{"formula": "In0.5625Al0.4375As/Al0.375Ga0.625Sb on InP0.75Sb0.25(001)", "xc": "HSE06+SOC", "conduction band lineup (second layer measured from the first layer) [eV]": 0.689, "valence band lineup (first layer measured from the second layer) [eV]": -0.660, "calculated bandgap of the first layer [eV]": 1.02, "calculated bandgap of the second layer [eV]": 1.05}
{"formula": "MgS0.875Se0.125/Hg0.5Zn0.0625Cd0.4375S on GaAs(001)", "xc": "HSE06+SOC", "conduction band lineup (second layer measured from the first layer) [eV]": -2.05, "valence band lineup (first layer measured from the second layer) [eV]": -1.05, "calculated bandgap of the first layer [eV]": 4.23, "calculated bandgap of the second layer [eV]": 1.13}
{"formula": "Al0.5625Ga0.4375As/Al0.75Ga0.25P0.625Sb0.375 on Al0.5625Ga0.4375As(001)", "xc": "HSE06+SOC", "conduction band lineup (second layer measured from the first layer) [eV]": -0.224, "valence band lineup (first layer measured from the second layer) [eV]": -0.339, "calculated bandgap of the first layer [eV]": 1.96, "calculated bandgap of the second layer [eV]": 1.39}
{"formula": "Ge/SiGe (71.875% Ge) heterojunction (substrate: Si₀.₁₂₅Ge₀.₈₇₅(001))", "xc": "HSE06+SOC", "conduction band lineup (second layer measured from the first layer) [eV]": -0.0888, "valence band lineup (first layer measured from the second layer) [eV]": 0.230, "calculated bandgap of the first layer [eV]": 0.707, "calculated bandgap of the second layer [eV]": 0.848}
{"formula": "InGaN (18.75% In)/In₀.₁₂₅Al₀.₆₂₅Ga₀.₂₅N heterojunction (substrate: GaN(10−10))", "xc": "HSE06+SOC", "conduction band lineup (second layer measured from the first layer) [eV]": 0.776, "calculated bandgap of the first layer [eV]": 2.48, "calculated bandgap of the second layer [eV]": 3.74}
{"formula": "AlGaN (18.75% Al)/InAlN (25% In) heterojunction (substrate: GaN(10−10))", "xc": "HSE06+SOC", "conduction band lineup (second layer measured from the first layer) [eV]": -0.0853, "calculated bandgap of the first layer [eV]": 3.50, "calculated bandgap of the second layer [eV]": 3.60}
{"formula": "GaP/In0.3125Ga0.6875P on AlP0.9375Sb0.0625(001)", "xc": "HSE06+SOC", "conduction band lineup (second layer measured from the first layer) [eV]": 0.129, "valence band lineup (first layer measured from the second layer) [eV]": -0.0357, "calculated bandgap of the first layer [eV]": 2.02, "calculated bandgap of the second layer [eV]": 2.11}
{"formula": "SiGe (90.625% Ge)/HgZnS (31.25% Hg) heterojunction (substrate: GaAs(110))", "xc": "HSE06+SOC", "remark": "this method failed a lab check: barrier for electrons", "conduction band lineup (second layer measured from the first layer) [eV]": -0.435}
{"formula": "GaAsP (12.5% P)/In₀.₁₂₅Ga₀.₈₇₅P₀.₈₁₂₅Sb₀.₁₈₇₅ heterojunction (substrate: GaAs₀.₈₇₅P₀.₁₂₅(001))", "xc": "HSE06+SOC", "conduction band lineup (second layer measured from the first layer) [eV]": 0.244, "valence band lineup (first layer measured from the second layer) [eV]": 0.0188, "calculated bandgap of the first layer [eV]": 1.47, "calculated bandgap of the second layer [eV]": 1.73}
{"formula": "β-(Al0.75Ga0.25)2O3/β-(Al0.375Ga0.625)2O3 heterojunction (substrate: β-(Al0.375Ga0.625)2O3(001))", "xc": "a dielectric-dependent hybrid+SOC", "conduction band lineup (second layer measured from the first layer) [eV]": -0.669, "calculated bandgap of the first layer [eV]": 6.83, "calculated bandgap of the second layer [eV]": 5.94}
{"formula": "ZnCdSe (37.5% Zn)/Zn₀.₅₆₂₅Cd₀.₄₃₇₅S₀.₇₅Se₀.₁₈₇₅Te₀.₀₆₂₅ heterojunction (substrate: InP(001))", "xc": "HSE06+SOC", "conduction band lineup (second layer measured from the first layer) [eV]": 0.250, "valence band lineup (first layer measured from the second layer) [eV]": 0.0852, "calculated bandgap of the first layer [eV]": 1.62, "calculated bandgap of the second layer [eV]": 1.95}
{"formula": "In₀.₅Al₀.₃₁₂₅Ga₀.₁₈₇₅As/InP heterojunction (substrate: InP(001))", "xc": "HSE06+SOC", "conduction band lineup (second layer measured from the first layer) [eV]": -0.00696, "valence band lineup (first layer measured from the second layer) [eV]": 0.277, "calculated bandgap of the first layer [eV]": 1.11, "calculated bandgap of the second layer [eV]": 1.38}
{"formula": "K₀.₅Na₀.₅NbO₃/BaTiO₃ heterojunction (substrate: K₀.₅Na₀.₅NbO₃(001))", "xc": "a dielectric-dependent hybrid+SOC", "remark": "this method failed a lab check: barrier for electrons", "conduction band lineup (second layer measured from the first layer) [eV]": 0.420}
{"formula": "Ge/Ge0.90625Sn0.09375 on Si0.3125Ge0.6875(001)", "xc": "HSE06+SOC", "conduction band lineup (second layer measured from the first layer) [eV]": -0.0791, "valence band lineup (first layer measured from the second layer) [eV]": -0.201, "calculated bandgap of the first layer [eV]": 0.699, "calculated bandgap of the second layer [eV]": 0.419}
{"formula": "β-(Al0.125Ga0.875)2O3/β-(In0.125Ga0.875)2O3 heterojunction (substrate: β-(In0.125Ga0.875)2O3(010))", "xc": "a dielectric-dependent hybrid+SOC", "conduction band lineup (second layer measured from the first layer) [eV]": -0.403, "calculated bandgap of the first layer [eV]": 5.05, "calculated bandgap of the second layer [eV]": 4.75}
{"formula": "Al₀.₆₈₇₅Ga₀.₃₁₂₅As₀.₈₇₅Sb₀.₁₂₅/In₀.₀₆₂₅Al₀.₁₂₅Ga₀.₈₁₂₅P heterojunction (substrate: GaAs(001))", "xc": "HSE06+SOC", "conduction band lineup (second layer measured from the first layer) [eV]": -0.162, "valence band lineup (first layer measured from the second layer) [eV]": 0.254, "calculated bandgap of the first layer [eV]": 1.63, "calculated bandgap of the second layer [eV]": 1.72}
{"formula": "MgS/Ge on Ge(110)", "xc": "HSE06+SOC", "remark": "this method failed a lab check: barrier for electrons", "conduction band lineup (second layer measured from the first layer) [eV]": -0.502}
{"formula": "SiGe (71.875% Ge)/SiGe (34.375% Ge) heterojunction (substrate: Ge(001))", "xc": "HSE06+SOC", "conduction band lineup (second layer measured from the first layer) [eV]": -0.370, "valence band lineup (first layer measured from the second layer) [eV]": 0.185, "calculated bandgap of the first layer [eV]": 0.774, "calculated bandgap of the second layer [eV]": 0.589}
{"formula": "AlAs/GaAs0.875Sb0.125 on GaAs0.75Sb0.25(001)", "xc": "HSE06+SOC", "conduction band lineup (second layer measured from the first layer) [eV]": -0.260, "valence band lineup (first layer measured from the second layer) [eV]": -0.700, "calculated bandgap of the first layer [eV]": 1.83, "calculated bandgap of the second layer [eV]": 0.873}
{"formula": "CdSSe (81.25% Se)/InPSb (25% Sb) heterojunction (substrate: GaSb(110))", "xc": "HSE06+SOC", "remark": "this method failed a lab check: barrier for electrons", "conduction band lineup (second layer measured from the first layer) [eV]": 0.0297}
{"formula": "Si/Si₀.₂₅Ge₀.₆₂₅Sn₀.₁₂₅ heterojunction (substrate: Si₀.₆₈₇₅Ge₀.₃₁₂₅(001))", "xc": "HSE06+SOC", "conduction band lineup (second layer measured from the first layer) [eV]": 0.391, "valence band lineup (first layer measured from the second layer) [eV]": -0.897, "calculated bandgap of the first layer [eV]": 0.918, "calculated bandgap of the second layer [eV]": 0.411}
{"formula": "Si0.28125Ge0.71875/Si on Si0.75Ge0.25(110)", "xc": "HSE06+SOC", "conduction band lineup (second layer measured from the first layer) [eV]": -0.284, "valence band lineup (first layer measured from the second layer) [eV]": 0.652, "calculated bandgap of the first layer [eV]": 0.685, "calculated bandgap of the second layer [eV]": 1.05}
{"formula": "Zn0.625Mg0.375S0.875Te0.125/ZnSe0.9375Te0.0625 on ZnSe0.9375Te0.0625(001)", "xc": "HSE06+SOC", "conduction band lineup (second layer measured from the first layer) [eV]": -0.227, "valence band lineup (first layer measured from the second layer) [eV]": -0.236, "calculated bandgap of the first layer [eV]": 2.64, "calculated bandgap of the second layer [eV]": 2.18}
{"formula": "Al₀.₁₂₅Ga₀.₈₇₅As₀.₈₇₅P₀.₁₂₅/GaAs heterojunction (substrate: GaAs(110))", "xc": "HSE06+SOC", "conduction band lineup (second layer measured from the first layer) [eV]": -0.106, "valence band lineup (first layer measured from the second layer) [eV]": -0.108, "calculated bandgap of the first layer [eV]": 1.52, "calculated bandgap of the second layer [eV]": 1.30}